DFT (r2SCAN) gives FeCo4Ga3 in #123 a density of states within about 0.2 eV of the Fermi level of 0.287 states/eV per atom, a spin polarisation near the Fermi level of 29.26 % and a largest spin moment on one atom of 3.082 μB.
r2SCAN+rVV10 predicts that SrPtGa2Si in #107 (same cell size and shape as SrPtAl2Si) has a density of states within about 0.2 eV of the Fermi level of 0.364 states/eV per atom.